formula, space group, functional, remark, highest Γ-point phonon frequency [cm-1]
Pt2NiCu3, C2/m, EAM (force field), without LO-TO splitting, 275
HfAuIn, #187, MACE-MPA-0 (machine-learned potential), without LO-TO splitting, 183
MgZr3Co2, #123, EAM (force field), without LO-TO splitting, 291
KAgF6, #166, GGA-PBEsol, without LO-TO splitting, 619
ordered AlP0.25As0.5Sb0.25, #121, GGA-PBEsol, without LO-TO splitting, 408
ZrPt2Si2, #129, GGA-PBEsol, without LO-TO splitting, 459
In3AsS3, #8, GGA-PBEsol, without LO-TO splitting, 336
La3RhAu, Cmcm, GGA-PBEsol, without LO-TO splitting, 140
Hf2MnIr, P4/mmm, PET-OMat-S (machine-learned potential), without LO-TO splitting, 231
Hf2MoPtSi2, #31, PET-MAD-S 1.6 (machine-learned potential), without LO-TO splitting, 396
Pd4AuSn, C2/m, PET-OMAD-S (machine-learned potential), without LO-TO splitting, 200
MgPdGa, #62, MACE-MPA-0 (machine-learned potential), doubtful: it relaxed to a cell whose proportions differ from the given one's by over 8%; without LO-TO splitting, 231